First-principles data

When Sr2RhHfO6 in Fm-3m is calculated with DFT (r2SCAN), the maximum oxygen nuclear quadrupole resonance (NQR) frequency is 1.24 MHz.
When cubic Ba₂SrWO₆ in Fm-3m is calculated with DFT (r2SCAN), the maximum oxygen nuclear quadrupole resonance (NQR) frequency is 0.205 MHz.
We ran DFT (r2SCAN) on cubic Ra₂InSbO₆ in Fm-3m and found that its maximum oxygen nuclear quadrupole resonance (NQR) frequency is 2.23 MHz.
When cubic RaPb₃Cl₈ in Pm-3m is calculated with r2SCAN+rVV10, the maximum chlorine nuclear quadrupole resonance (NQR) frequency is 3.91 MHz.
We ran r2SCAN+rVV10 on cubic Cs₂HgTeBr₆ in Fm-3m and found that its maximum bromine nuclear quadrupole resonance (NQR) frequency is 144 MHz.
When cubic Sr₂RhPtZn₆ in Fm-3m is calculated with DFT (r2SCAN), the maximum zinc nuclear quadrupole resonance (NQR) frequency is 12.2 MHz.
We ran DFT (r2SCAN) on tetragonal V₂CoIr₂CuAl₂ in P-4m2 and found that its maximum aluminum nuclear quadrupole resonance (NQR) frequency is 0.275 MHz.
We ran r2SCAN+rVV10 on cubic Cs₂CdZnCl₆ in Fm-3m and found that its maximum chlorine nuclear quadrupole resonance (NQR) frequency is 13.6 MHz.
We ran DFT (r2SCAN) on Sr2CaWO6 in Fm-3m and found that its maximum oxygen nuclear quadrupole resonance (NQR) frequency is 0.239 MHz.
When Ba2InTaO6 in Fm-3m is calculated with DFT (r2SCAN), the maximum oxygen nuclear quadrupole resonance (NQR) frequency is 0.681 MHz.
When cubic NaBaRhH₆ in F-43m is calculated with DFT (r2SCAN), the maximum hydrogen nuclear quadrupole resonance (NQR) frequency is 0.055 MHz.
We ran r2SCAN+U on cubic YMn₃Al₄O₁₂ in Im-3 and found that its maximum oxygen nuclear quadrupole resonance (NQR) frequency is 0.705 MHz.
We ran DFT (r2SCAN) on double perovskite Ba₂ScNbO₆ and found that its maximum oxygen nuclear quadrupole resonance (NQR) frequency is 0.042 MHz.
We ran r2SCAN+U on cubic Ra₂CeUO₆ in Fm-3m and found that its maximum oxygen nuclear quadrupole resonance (NQR) frequency is 0.366 MHz.
We ran DFT (r2SCAN) on tetragonal Cu₂MgMnS₄ in I-42m and found that its maximum sulfur nuclear quadrupole resonance (NQR) frequency is 3.42 MHz.
We ran DFT (r2SCAN) on tetragonal Sc₆Sn₂CN in P4/mmm and found that its maximum nitrogen nuclear quadrupole resonance (NQR) frequency is 0.061 MHz.
We ran r2SCAN+rVV10 on cubic Fr₂AgScBr₆ in Fm-3m and found that its maximum bromine nuclear quadrupole resonance (NQR) frequency is 68.2 MHz.
We ran DFT (r2SCAN) on cubic V₂CrCo₃Ga₂ in Pn-3m and found that its maximum gallium nuclear quadrupole resonance (NQR) frequency is 5.30 MHz.
When Ba2PdInO6 in Fm-3m is calculated with DFT (r2SCAN), the maximum oxygen nuclear quadrupole resonance (NQR) frequency is 2.71 MHz.
When double perovskite barium indium niobate is calculated with DFT (r2SCAN), the maximum oxygen nuclear quadrupole resonance (NQR) frequency is 0.636 MHz.
We ran DFT (r2SCAN) on Sr2InNbO6 in Fm-3m and found that its maximum oxygen nuclear quadrupole resonance (NQR) frequency is 0.398 MHz.
When cubic Sr₂PtScO₆ in Fm-3m is calculated with DFT (r2SCAN), the maximum oxygen nuclear quadrupole resonance (NQR) frequency is 1.83 MHz.
We ran r2SCAN+rVV10 on double perovskite Cs₂NaHoCl₆ and found that its maximum chlorine nuclear quadrupole resonance (NQR) frequency is 3.20 MHz.
When Ag3(SeO4)F in P-43m is calculated with DFT (r2SCAN), the maximum oxygen nuclear quadrupole resonance (NQR) frequency is 3.11 MHz and the principal component of the electric field gradient at the fluorine site is 0.00 ×10²¹ V/m².